We ran optPBE-vdW on a film, in (10-10) orientation, of LaScPd2Ga2 (ca. 12 Å thick, outermost gallium exchanged for aluminum) and found that its electronic density of states near the Fermi level (within about 0.2 eV) is 0.775 states/eV per atom.

We ran r2SCAN+SOC on the Mg2Rh3In (110) surface (No. 123) (4.4 Å slab) and found that its electronic density of states near the Fermi level (within about 0.2 eV) is 1.186 states/eV per atom.